First-principles data

With DFT (PBEsol), we obtain for a thin film exposing the (112̄0) face of CeAgGe (about 9 Å thick) a work function of 3.60 eV.